Simulation summary

Crystal	Symmetry	Case	Theory	Result
RbAuS	Cmcm	-	r²SCAN+rVV10	quadrupole coupling size (Au) 727 MHz; highest NQR line (Au) 364 MHz
chalcopyrite zinc tin nitride	I-42d	neutral v_Sn center, tin chemical potential at its upper limit	DFT-r2SCAN	unrelaxed formation energy 7.80 eV